First-principles data

Compound & System & Theory & Remark & E_seg vs. substitutional solute in bulk NiAl (E_seg < 0: segregation favored) [eV] \\
\hline
Ni-site Mn at the [1-10] symmetric tilt Σ3 (112) grain boundary in CsCl-type NiAl & solute on the roomiest Ni site, 0.80 nm² of boundary per solute atom & r2SCAN & not checked against measurements & -0.33 \\
Mn substituting for Al at the coincidence interface of NiAl(110) with O-terminated α-quartz SiO2(0001) & substituting on the most compressed Al site, one solute atom per 1.74 nm², matched at 15:8 surface cells, rotated by 30°, SiO2 strained by 2.9% and 0.8% & r2SCAN & not checked against measurements; an idealized interface, with no sites tried inside the SiO2; the partner has distorted & 0.82 \\